| Compound | Case | Theory | Remark | Result |
|---|---|---|---|---|
| a 3-atom Ag cluster on Si(111), with one CH3 on each top Si atom | lowest form found, unreacted with the surface | rev-vdW-DF2 | the same calculation in r2SCAN+rVV10 missed its lab check; may include a change of the surface itself | reaction energy for cluster(N) → cluster(N−1) + isolated adatom, all adsorbed 0.87 eV |
| a 5-atom Mo cluster on monolayer WSe2 | lowest form found, unreacted with the surface | rev-vdW-DF2 | the same calculation in r2SCAN+rVV10 missed its lab check; rests on an intact structure that is metastable against reacting with the surface | reaction energy for cluster(N) → cluster(N−1) + isolated adatom, all adsorbed 4.27 eV; E_3 + E_2 − EN (adsorbed clusters, N the total number of atoms) 4.28 eV |
| a 5-atom Ag cluster on bare Ge(100), with buckled dimers (p(2×2)) | lowest form found, unreacted with the surface | r2SCAN+rVV10 | this method missed its lab check; may include a change of the surface itself; an atom lies within the surface | reaction energy for cluster(N) → cluster(N−1) + isolated adatom, all adsorbed 0.44 eV |
| Pd_5 on hydroxylated α-Al₂O₃(0001) (15.3 bridging OH nm⁻²) | lowest-lying isomer found, unreacted with the support | r2SCAN+rVV10 | this method missed its lab check; may include a change of the surface itself | reaction energy for cluster(N) → cluster(N−1) + isolated adatom, all adsorbed 1.43 eV |
| Ir6 adsorbed on NH₂-terminated α-cristobalite SiO₂(101) with 4.9 groups per nm² | lowest-lying isomer found, unreacted with the support | DFT (PBEsol) | the same calculation in r2SCAN+rVV10 missed its lab check; may include a change of the surface itself; rests on an intact structure that is metastable against reacting with the surface; the program warned about an electronic state; the surface is metastable, as it has a lower form | reaction energy for cluster(N) → cluster(N−1) + isolated adatom, all adsorbed 2.52 eV; E_4 + E_2 − EN (adsorbed clusters, N the total number of atoms) 3.47 eV |
| a 6-atom Pt cluster on Ag(111) | lowest form found, unreacted with the surface | r2SCAN+rVV10 | this method missed its lab check; a larger cell may hold a lower, longer shape; rests on an intact structure that is metastable against reacting with the surface | reaction energy for cluster(N) → cluster(N−1) + isolated adatom, all adsorbed 1.74 eV |
| Sb5/W(110) | lowest-lying isomer found, unreacted with the support | DFT (PBEsol) | the same calculation in r2SCAN+rVV10 missed its lab check; a larger cell may hold a lower, longer shape | reaction energy for cluster(N) → cluster(N−1) + isolated adatom, all adsorbed -0.06 eV |
| a 5-atom Rh cluster on Ru(0001) | lowest form found, unreacted with the surface | RPBE | the same calculation in r2SCAN+rVV10 missed its lab check; a larger cell may hold a lower, longer shape | reaction energy for cluster(N) → cluster(N−1) + isolated adatom, all adsorbed 0.59 eV |
| Mo6/Cu(100) | lowest-lying isomer found, unreacted with the support | DFT (PBEsol) | the same calculation in r2SCAN+rVV10 missed its lab check; rests on an intact structure that is metastable against reacting with the surface | reaction energy for cluster(N) → cluster(N−1) + isolated adatom, all adsorbed 3.25 eV |